| compound | symmetry | system | theory | remark | result |
|---|---|---|---|---|---|
| w-aluminum nitride | - | Ta incorporated on the Al sublattice, charge 0, spin 1, about C3v symmetry, nucleus: Al with 4 N at 1.87 to 1.92 Å, 2.88 Å from the atom with the most spin, mean of 3 alike | DD-PBE0 on HSE06 geometries | - | quadrupole coupling eQVzz/h of ²⁷Al -3.50 MHz; net spin on the atom (in its Voronoi cell) 0.035 electrons |
| alpha-Al2O3 | R-3c | Ge on Al's site next to Mg on Al's site, charge +1, spin 1/2, about C1 symmetry, nucleus: Al with 6 O at 1.83 to 2.01 Å, 1.85 Å from the atom with the most spin | HSE06 | HSE06, which gave the structure, may spread the hole too far | quadrupole coupling eQVzz/h of ²⁷Al 2.63 MHz; field-gradient asymmetry η 0.41; net spin on the atom (in its Voronoi cell) -0.008 electrons; net s spin on the atom (in its PAW sphere) -0.003 electrons; net p spin on the atom (in its PAW sphere) -0.005 electrons; net d spin on the atom (in its PAW sphere) -0.002 electrons |